Crystal; Method; Remark; Result; measured
P4/mmm CoPt(100) on F-43m AlAs(110), fit 2; r2SCAN+rVV10; this method failed a lab check: work of separation; work of separation per unit area 2.73 J m⁻²; -
interface of Ge₀.₉₀₆₂₅Sn₀.₀₉₃₇₅ with Ge grown on Ge(001); HSE06+SOC; -; "band offset CBM(second layer) − CBM(first layer) 0.0599 eV; band offset VBM(first layer) − VBM(second layer) 0.197 eV; computed energy gap of the first layer 0.459 eV; computed energy gap of the second layer 0.716 eV"; -
Fm-3m PbSe(110) on Pnma ScAlO3(001); r2SCAN+rVV10 with HSE06 band edges; -; "band offset VBM(film) − VBM(substrate) 2.77 eV; band offset CBM(film) − CBM(substrate) -3.46 eV"; -
TmN(100) on AlGaN₂(100) [wurtzite (11-20)]; r2SCAN+rVV10; -; "work of separation per unit area 1.20 J m⁻²; closest atomic contact across the interface 2.00 Å; interfacial dipole shift -1.07 eV"; -
ZnTe/ZnSe on ZnSe0.5Te0.5(110); HSE06+SOC; -; "band offset CBM(second layer) − CBM(first layer) -1.06 eV; band offset VBM(first layer) − VBM(second layer) 1.02 eV; computed energy gap of the first layer 1.90 eV; computed energy gap of the second layer 1.86 eV"; the interface of ZnTe with ZnSe: valence band offset 0.98 eV (in size)
AgAlS₂(101)/Si(110) interface; r2SCAN+rVV10 with HSE06 band edges; -; "band offset VBM(film) − VBM(substrate) -1.22 eV; band offset CBM(film) − CBM(substrate) 0.855 eV"; -
Bi₂Ir₂O₇(100) on Ag₂BaSnSe₄(001); r2SCAN+rVV10; this method failed a lab check: work of separation; work of separation per unit area 0.838 J m⁻²; -
a-Al₂O₃/Y₃Ti interface; r2SCAN; "a learned potential made the glass; this method failed a lab check: effective work function on HfO₂"; eWF 3.40 eV; -
stack with a mixed oxide of strontium (75%) and scandium (25%) between amorphous SiO₂ and amorphous HfO₂; r2SCAN; a learned potential made the glass; "V_t shift -0.955 V; added thickness 2.40 Å; energy per cation relative to the crystalline oxide -0.837 eV"; -
GaP(100)/SrO(100) interface; r2SCAN+rVV10 with HSE06 band edges; -; "band offset VBM(film) − VBM(substrate) 2.07 eV; band offset CBM(film) − CBM(substrate) -0.491 eV"; -
Sr3Ru on amorphous ZrO2; r2SCAN; "a learned potential made the glass; this method failed a lab check: effective work function on HfO₂"; eWF 3.56 eV; -
cubic ZnS(110) on InAs(110); r2SCAN+rVV10; -; "work of separation per unit area 0.353 J m⁻²; closest atomic contact across the interface 2.33 Å; interfacial dipole shift 0.223 eV"; -